First-principles data

platinum (Pt) [#225], Pt-site Sn at the (111) ISF by r2SCAN (remark: this method missed its lab check) => change in fault energy per 1% of sites, estimated for a dilute random solid solution -7.2 mJ/m²
titanium (Ti) [#194], Nb replacing Ti at the I2 fault, (0001) plane, by r2SCAN (remark: this method missed its lab check) => change in fault energy per 1% of sites, estimated for a dilute random solid solution -13.5 mJ/m²
zirconium (Zr) [#194], Ti replacing Zr at the I2 fault, (0001) plane, by r2SCAN (remark: this method missed its lab check) => change in fault energy per 1% of sites, estimated for a dilute random solid solution -1.8 mJ/m²
copper (Cu) [#225], Ru_Cu at the (111) extrinsic stacking fault by r2SCAN (remark: this method missed its lab check) => change in fault energy per 1% of sites, estimated for a dilute random solid solution 3.3 mJ/m²
aluminum (Al) [#225], Al-site Bi at the (111) ISF by r2SCAN (VASP) (remark: this method missed its lab check) => change in fault energy per 1% of sites, estimated for a dilute random solid solution -9.7 mJ/m²
ruthenium metal (Ru) [#194], Li solute atom at an Ru lattice site near the I1 SF on (0001) by r2SCAN (remark: this method missed its lab check; the reference site may not be converged) => change in fault energy per 1% of sites, estimated for a dilute random solid solution -13.0 mJ/m²
gold (Au) [#225], Au-site Ni at the (111) ISF by r2SCAN (remark: this method missed its lab check) => change in fault energy per 1% of sites, estimated for a dilute random solid solution 2.7 mJ/m²
Ir [Fm-3m], Sb on Ir's site at the intrinsic stacking fault on (111) by r2SCAN (remark: this method missed its lab check) => change in fault energy per 1% of sites, estimated for a dilute random solid solution -17.7 mJ/m²
Re [P63/mmc], Ge on Re's site at the I2 stacking fault on (0001) by r2SCAN (remark: this method missed its lab check; the reference site may not be converged) => change in fault energy per 1% of sites, estimated for a dilute random solid solution 22.0 mJ/m²
metallic rhodium (Rh) [#225], Rh-site Be at the (111) ISF by r2SCAN (remark: this method missed its lab check) => change in fault energy per 1% of sites, estimated for a dilute random solid solution -13.0 mJ/m²
osmium (Os) [#194], Ir replacing Os at the I2 fault, (0001) plane, by r2SCAN (remark: this method missed its lab check) => change in fault energy per 1% of sites, estimated for a dilute random solid solution -9.3 mJ/m²
elemental silver (Ag) [#225], Ag-site In at the (111) ISF by r2SCAN (VASP) (remark: this method missed its lab check; no larger than its uncertainty) => change in fault energy per 1% of sites, estimated for a dilute random solid solution -0.7 mJ/m²